HSE06@PBE predicts that Ga5AlP2As4 [R3] (at 6 GPa) has a calculated direct band gap of 1.905 eV.
MACE-MPA-0 (machine-learned potential) gives Hf₂NbN₃ [I4/mmm] an E_f of -1.55 eV/atom.